First-principles data

ordered MgTe$_{0.5}$Se$_{2.5}$ (C2/c) by r²SCAN -> mean first-shell distance ⟨R⟩ for the Se site 2.707 Å
Bi1 Se4 Ta1 (C2/m), fixed BiTaS$_{4}$ cell by r2SCAN+D3(BJ) (remark: doubtful: the result may have an error that comes from the set-up or the analysis) -> mean first-shell distance ⟨R⟩ for the Se site 2.638 Å
Hf1 Se8 Si3 (C2/m) by r²SCAN (remark: doubtful: the result may have an error that comes from the set-up or the analysis) -> mean first-shell distance ⟨R⟩ for the Se site 2.500 Å
Se5 V2 (P2$_{1}$/m) by r2SCAN+D3(BJ) -> mean first-shell distance ⟨R⟩ for the Se site 2.423 Å